First-principles data

With TM, we obtain for Ca2CoPt3 [C2/m] a formation energy of -0.63 eV/atom.

With HSE06, we obtain for TiPdAg2 [Pmmn] (remark: doubtful: it includes the strain energy of another functional's geometry) a formation energy of -0.19 eV/atom.

With r2SCAN, we obtain for Mg3HfZr2Ni6 [Immm] a formation energy of -0.31 eV/atom.

With vdW-DF2, we obtain for LiYAg2P2 [P-3m1] (remark: doubtful: it includes the strain energy of another functional's geometry) a formation energy of -0.56 eV/atom.

With HSE06, we obtain for Zn2Hg2SSeTe2 [Fmm2] a formation energy of -0.48 eV/atom.

With PBEsol, we obtain for TiCrRu2Ir4 [P4/mmm] a formation energy of -0.36 eV/atom.

Calculations on TiZrTa2Si2 [I4mm] with HSE06 yield a formation energy of -0.69 eV/atom.

Calculations on NaAlS2 [R-3m] with RPA@r2SCAN yield a formation energy of -1.55 eV/atom.

With rev-vdW-DF2, we obtain for Pd3Al [I4/mmm] (remark: doubtful: it includes the strain energy of another functional's geometry) a formation energy of -0.58 eV/atom.

Calculations on GaAl4N2As3 [I-4m2] with r2SCAN yield a formation energy of -0.62 eV/atom.

With r2SCAN, we obtain for Ti3MoN2 [Imm2] a formation energy of -1.18 eV/atom.

With LDA, we obtain for ZrVBr6 [P-31m] (remark: doubtful: it includes the strain energy of another functional's geometry) a formation energy of -1.48 eV/atom.

Calculations on Li3AgBr3I [Cm] with optB88-vdW yield a formation energy of -1.59 eV/atom.

Calculations on KLi2P [R3m] with BLYP yield a formation energy of -0.70 eV/atom.

Calculations on Sc2HfAlN [P4/mmm] with PBEsol yield a formation energy of -1.07 eV/atom.

Calculations on LiCu2VSe3S [Cm] with HSE06 yield a formation energy of -0.81 eV/atom.